First-principles data

Q: What does rev-vdW-DF2 give for AlP [P-6m2] (at 2 GPa)?
A: The cell volume per atom is 16.5 A^3/atom.